First-principles data

Experimentally, PbTe (Fm-3m) has a band gap of 0.3 eV (rock-salt).
Q: What does r2SCAN+rVV10 give for rock-salt PbTe (Fm-3m)?
A: The computed band gap is 1.09 eV.

Experiment gives bulk RbF (NaCl structure, Fm-3m) a band gap of 10.3 eV.
Q: What does LAK give for the cubic RbF(001) surface (Fm-3m, cubic) (d_slab = 10.9 Å)?
A: The computed band gap is 5.74 eV.

Task: estimate the HSE06@PBE result for the orthorhombic HgMg2SeTe2(100) surface (Imm2, orthorhombic) (d_slab = 6.7 Å).
Answer: computed band gap 2.32 eV

Q: What does HSE06 give for hexagonal TiSiC2 (P6_3mc, hexagonal)?
A: The computed band gap is 1.88 eV.

Measurements on Hf0.5Ti0.5O2 (orthorhombic, Pbcn) find an optical gap of 3.42 eV (film, annealed, indirect allowed transition, XPS Hf:Ti 0.38:0.62, optical absorption).
Q: What does PBEsol give for tetragonal ordered Hf0.5Ti0.5O2 (I-4m2, tetragonal)?
A: The computed band gap is 2.26 eV.

When Si0.5Ge0.5 (alloy, amorphous) is measured, the optical gap is 1.45 eV (film, hydrogenated a-Si,Ge:H, about 50 at.% Ge, glow discharge, Tauc plot).
Task: estimate the HSEsol result for the orthorhombic ordered Si0.5Ge0.5(100) surface (Pmma, orthorhombic) (3.9 Å slab, dangling bonds saturated with H).
Answer: computed band gap 2.86 eV

Task: estimate the HSE06 result for a film, in (10-10) orientation, of CdSe (around 8 angstroms thick, outermost selenium swapped out for tellurium).
Answer: computed band gap 1.76 eV

Task: estimate the PBEsol result for MnFeS2O8 (C2/m).
Answer: computed band gap 0.20 eV

Q: What does r2SCAN give for the orthorhombic ordered W0.5Mo0.5(010) surface (Cmmm, orthorhombic) (d_slab = 18.0 Å)?
A: The computed band gap is 0.00 eV.

Q: What does HSEsol give for monoclinic GaB5As6 (Cm, monoclinic)?
A: The computed band gap is 1.12 eV.

Task: estimate the HSE06 result for the (010) surface of Ga3PAs2 (Imm2) (12.0 Å film).
Answer: computed band gap 1.72 eV

When bulk AlN (P63mc) is measured, the band gap is 6.02 eV (298 K, direct).
Task: estimate the PBE result for the wurtzite AlN(10-10) surface (d_slab = 10.8 Å).
Answer: computed band gap 2.61 eV